[r²SCAN+rVV10 with HSE06 band edges] monoclinic Bi2O3(010)/hexagonal AlN(11-20) heterojunction: valence offset (film less substrate) = 0.40 eV
[r²SCAN+rVV10 with HSE06 band edges] cubic GaSb(110)/tetragonal InGaAs2(100) [zincblende (110)] heterojunction (remark: not checked against measurements): valence offset (film less substrate) = 0.55 eV, conduction offset (film less substrate) = 0.61 eV